rhombohedral Ca3Ce3CdPb (R-3m, rhombohedral) by RPBE -> density of states within about 0.2 eV of the Fermi level 2.247 states/eV per atom, spin polarisation near the Fermi level 47.58 %, largest spin moment on one atom 1.069 μB
Mg3Cd (Pm-3m), +2.4% uniaxial strain along [001], other dimensions held by DFT-PBEsol -> density of states within about 0.2 eV of the Fermi level 0.417 states/eV per atom, mean Fermi velocity 10.38 10⁵ m/s, energy relative to the unstrained cell 2.521 meV/atom, uniaxial stress, positive in tension 1.397 GPa
trigonal Ni2AuInBi (P3m1, trigonal) by LAK -> density of states within about 0.2 eV of the Fermi level 0.353 states/eV per atom
rhombohedral Si5CGe4 (R3m, rhombohedral) by GFN1-xTB (tight binding) -> density of states within about 0.2 eV of the Fermi level 0.062 states/eV per atom
orthorhombic ordered Zr0.5Ti0.5Si (Pmn21, orthorhombic), +2.4% biaxial strain in the (001) plane by DFT-PBE -> density of states within about 0.2 eV of the Fermi level 0.307 states/eV per atom, energy relative to the unstrained cell 15.92 meV/atom, mean in-plane stress, positive in tension 6.616 GPa
cubic IrSi2 (Fm-3m, cubic), +2.4% uniaxial strain along [001] by DFT-r2SCAN -> density of states within about 0.2 eV of the Fermi level 0.314 states/eV per atom, mean Fermi velocity 8.662 10⁵ m/s, energy relative to the unstrained cell 0.529 meV/atom, uniaxial stress, positive in tension 0.756 GPa
hexagonal TaSi2 (P6222, hexagonal), on the lattice of TaGe2 by r2SCAN+SOC -> density of states within about 0.2 eV of the Fermi level 0.348 states/eV per atom
tetragonal MoMnAl (I4mm, tetragonal) by DFT-PBE -> density of states within about 0.2 eV of the Fermi level 0.465 states/eV per atom, mean Fermi velocity 3.388 10⁵ m/s
FeRe2CSn (P4/mmm) by revTPSS (remark: not the ground state) -> density of states within about 0.2 eV of the Fermi level 0.698 states/eV per atom, spin polarisation near the Fermi level -22.88 %, largest spin moment on one atom 1.424 μB
MoP (P-6m2), +0.8% uniaxial strain along [0001] by DFT-PBEsol -> density of states within about 0.2 eV of the Fermi level 0.378 states/eV per atom, mean Fermi velocity 6.398 10⁵ m/s, energy relative to the unstrained cell 1.101 meV/atom, uniaxial stress, positive in tension 3.292 GPa
NbWS2Se2, sheet by RPBE -> density of states within about 0.2 eV of the Fermi level 0.520 states/eV per atom
Pd4GeSi3 (Pm) by DFT-PBEsol -> density of states within about 0.2 eV of the Fermi level 0.295 states/eV per atom
monoclinic TiHfGe2Si2 (C2, monoclinic) by rSCAN -> density of states within about 0.2 eV of the Fermi level 0.325 states/eV per atom
orthorhombic PtSn4 (Ccce, orthorhombic) by DFT-PBE -> density of states within about 0.2 eV of the Fermi level 0.336 states/eV per atom
tetragonal Ba2TaSnO6 (P4/mmm, tetragonal), +2.4% biaxial strain in the (100) plane by DFT-PBE -> density of states within about 0.2 eV of the Fermi level 0.091 states/eV per atom
tetragonal MnFeNi6 (P4/mmm, tetragonal), +0.5% biaxial strain in the (001) plane by SCAN -> density of states within about 0.2 eV of the Fermi level 0.436 states/eV per atom, spin polarisation near the Fermi level -33.52 %, largest spin moment on one atom 3.623 μB